BEEF-vdW run on V3CrSe8 (P-3m1) (remark: doubtful: it includes the strain energy of another functional's geometry) finished: energy of mixing from VSe2 and CrSe2 in the P-3m1 structure = 10.86 meV/atom
BEEF-vdW run on VCrSe4 (#10) (remark: doubtful: it includes the strain energy of another functional's geometry) finished: energy of mixing from VSe2 and CrSe2 in the P-3m1 structure = 11.61 meV/atom